First-principles data

crystal & space group & theory & result \\
\hline
ordered Rb$_{0.25}$K$_{0.75}$H & I4/mmm, #139 & r2SCAN meta-GGA & mean Bader charge on rubidium atoms 0.76 e; mean Bader charge on potassium atoms 0.79 e; mean Bader charge on hydrogen atoms -0.78 e \\
monoclinic SF$_{6}$ & - & r2SCAN+rVV10 & mean Bader charge on sulfur atoms 4.12 e; mean Bader charge on fluorine atoms -0.69 e \\
KAuCl2 & R-3m & r2SCAN+rVV10 & mean Bader charge on potassium atoms 0.86 e; mean Bader charge on gold atoms 0.31 e; mean Bader charge on chlorine atoms -0.59 e \\
HoBe$_{13}$ & Fm-3c, #226 & r2SCAN meta-GGA & mean Bader charge on holmium atoms 1.51 e; mean Bader charge on beryllium atoms -0.12 e \\
Cs$_{2}$SrCl$_{4}$ & Pbam, #55 & r2SCAN+rVV10 & mean Bader charge on cesium atoms 0.86 e; mean Bader charge on strontium atoms 1.63 e; mean Bader charge on chlorine atoms -0.84 e \\
Ta$_{6}$Mo & R-3m, #166 & r2SCAN meta-GGA & mean Bader charge on tantalum atoms 0.11 e; mean Bader charge on molybdenum atoms -0.63 e \\
Y$_{3}$Se$_{2}$S$_{2}$ & C2/m, #12 & r2SCAN+rVV10 & mean Bader charge on yttrium atoms 1.90 e; mean Bader charge on selenium atoms -1.44 e; mean Bader charge on sulfur atoms -1.41 e \\
Ca3Ni4Ga2 & C2/m & r2SCAN meta-GGA & mean Bader charge on calcium atoms 1.33 e; mean Bader charge on nickel atoms -0.80 e; mean Bader charge on gallium atoms -0.38 e \\
Y$_{2}$Ni$_{3}$PtP$_{4}$ & P-4m2, #115 & r2SCAN meta-GGA & mean Bader charge on yttrium atoms 1.79 e; mean Bader charge on nickel atoms -0.08 e; mean Bader charge on platinum atoms -0.77 e; mean Bader charge on phosphorus atoms -0.64 e \\
ScMgTl$_{2}$ & P4/mmm, #123 & r2SCAN meta-GGA & mean Bader charge on scandium atoms 1.40 e; mean Bader charge on magnesium atoms 1.40 e; mean Bader charge on thallium atoms -1.40 e \\
ordered In$_{0.5}$Ga$_{0.5}$As & I-42d, #122 & r2SCAN+rVV10 & mean Bader charge on indium atoms 0.83 e; mean Bader charge on gallium atoms 0.77 e; mean Bader charge on arsenic atoms -0.80 e \\
Ti3VRu2 & P4/mmm & r2SCAN meta-GGA & mean Bader charge on titanium atoms 1.24 e; mean Bader charge on vanadium atoms -0.48 e; mean Bader charge on ruthenium atoms -1.62 e \\
RuBr$_{3}$ & Pmmn, #59 & r2SCAN+rVV10 & mean Bader charge on ruthenium atoms 0.84 e; mean Bader charge on bromine atoms -0.28 e \\
TaNb4W4 & I4/mmm & r2SCAN meta-GGA & mean Bader charge on tantalum atoms 0.64 e; mean Bader charge on niobium atoms 0.44 e; mean Bader charge on tungsten atoms -0.60 e \\
VPd$_{6}$Cd & P4/mmm, #123 & r2SCAN meta-GGA & mean Bader charge on vanadium atoms 1.32 e; mean Bader charge on palladium atoms -0.31 e; mean Bader charge on cadmium atoms 0.51 e \\
Zr$_{4}$InAsN$_{2}$ & P-6m2, #187 & r2SCAN meta-GGA & mean Bader charge on zirconium atoms 1.61 e; mean Bader charge on indium atoms -1.00 e; mean Bader charge on arsenic atoms -1.48 e; mean Bader charge on nitrogen atoms -1.98 e \\
MgIrIn & Fddd, #70 & r2SCAN meta-GGA & mean Bader charge on magnesium atoms 1.53 e; mean Bader charge on iridium atoms -1.93 e; mean Bader charge on indium atoms 0.40 e \\
Nb$_{2}$CoGa$_{3}$ & P6$_{3}$/mmc, #194 & r2SCAN meta-GGA & mean Bader charge on niobium atoms 0.75 e; mean Bader charge on cobalt atoms -0.55 e; mean Bader charge on gallium atoms -0.32 e \\
Tl$_{3}$Sc(PO$_{4}$)$_{2}$ & P-3m1, #164 & r2SCAN meta-GGA & mean Bader charge on thallium atoms 0.81 e; mean Bader charge on scandium atoms 2.22 e; mean Bader charge on phosphorus atoms 3.87 e; mean Bader charge on oxygen atoms -1.55 e \\
ZrCo$_{5}$B$_{2}$ & Immm, #71 & r2SCAN meta-GGA & mean Bader charge on zirconium atoms 1.73 e; mean Bader charge on cobalt atoms -0.07 e; mean Bader charge on boron atoms -0.68 e \\
C$_{6}$H$_{8}$N$_{4}$O$_{6}$S$_{2}$ & C2/c, #15 & r2SCAN+rVV10 & mean Bader charge on carbon atoms 0.34 e; mean Bader charge on hydrogen atoms 0.38 e; mean Bader charge on oxygen atoms -1.39 e; mean Bader charge on nitrogen atoms -0.84 e; mean Bader charge on sulfur atoms 3.29 e \\
ZrCuSi & I4/mmm, #139 & r2SCAN meta-GGA & mean Bader charge on zirconium atoms 1.43 e; mean Bader charge on copper atoms -0.32 e; mean Bader charge on silicon atoms -1.11 e \\
La$_{2}$AuInSe$_{5}$ & Cmc2$_{1}$, #36 & r2SCAN+rVV10 & mean Bader charge on lanthanum atoms 1.85 e; mean Bader charge on gold atoms -0.11 e; mean Bader charge on indium atoms 1.17 e; mean Bader charge on selenium atoms -0.95 e \\
Fe3Al & P63/mmc & r2SCAN meta-GGA & mean Bader charge on iron atoms -0.44 e; mean Bader charge on aluminum atoms 1.32 e \\